DFT-PBEsol run on α-cristobalite SiO2(101) with 4.9 single silanols per nm², band of the symmetric Al-C stretch of CH3 bonded to Al (mixed with the rock of CH3 bonded to Al; the higher in wavenumber of 2 such; one mode per cell) at the reacting site after the step O-SiMe3* + Al2Me6 → O-Al2Me5* + SiMe4 (earlier: SiMe3(NMe2) binds at O-H and loses NMe2 as HNMe2), 1.6 nm² cell (remark: not checked against measurements; the product may have lower forms) finished: infrared intensity per cell for polarization perpendicular to the surface = 2.8 km/mol
DFT-PBEsol run on Si(111), with one H on each top Si atom, band of the Hf-N stretch of N bonded to two C and Hf (mixed with the rock of CH3 bonded to C; 2 modes per cell) at the reacting site after the step Si-H* + Hf(NEtMe)4 → Si-Hf(NEtMe)3* + HNEtMe, 1.2 nm² cell (remark: not checked against measurements; the product may have lower forms) finished: infrared intensity per cell for polarization perpendicular to the surface = 0.0 km/mol
r2SCAN+rVV10 run on hydroxylated m-HfO2(-111) with 2.3 terminal and 2.3 bridging OH groups per nm², band of the Hf-O stretch of OH bonded to Hf (one mode per cell) at the reacting site before the step O-H* + O-MoO2Cl* → (O)2MoO2* + HCl (earlier: MoO2Cl2 binds at O-H and loses Cl as HCl), 1.3 nm² supercell (remark: not checked against measurements; other bonds also changed, which the equation doesn't show) finished: infrared intensity per cell for polarization perpendicular to the surface = 24 km/mol
r2SCAN+rVV10 run on β-phase Si3N4 (10-10) surface with areal densities of 4.5 NH2/nm² and 4.5 NH/nm², band of the rock of NH2 bonded to Si (the lower in wavenumber of 2 such; one mode per cell) at the reacting site after the step N-H* + Hf(NMe2)4 → N-Hf(NMe2)3* + HNMe2, 1.3 nm² supercell (remark: not checked against measurements; the product may have lower forms) finished: infrared intensity per cell for polarization perpendicular to the surface = 1.7 km/mol
r2SCAN+rVV10 run on clean a-InGaZnO4, band of the rock of CH3 bonded to Al (the higher in wavenumber of 2 such; one mode per cell) at the reacting site after the step AlMe2* → AlMe* + Me* (earlier: AlMe3 monomer dissociates at its bond to Me), 1.2 nm² supercell (remark: not checked against measurements; one small patch, and a learned potential made the glass; the product may have lower forms) finished: infrared intensity per cell for polarization perpendicular to the surface = 0.8 km/mol